Calculated properties

| Crystal | System | Theory | Remark | ΔBE_initial(O 1s) vs. substrate peak [eV] |
|---|---|---|---|---|
| hydroxylated (-111) surface of monoclinic ZrO<sub>2</sub> with 4.5 bridging OH groups per nm² | O atom (in C5HF6O2; bonded to C, and to Zr of the surface; one of 2 alike) of reacted hexafluoroacetylacetone (enol) (split into C5HF6O2 (on Zr) and H (on O)), areal coverage of 0.75 per square nanometer | r²SCAN ΔSCF on r²SCAN+rVV10 geometries | its lab check passed, but had no case like this; other products may be lower | 1.56 |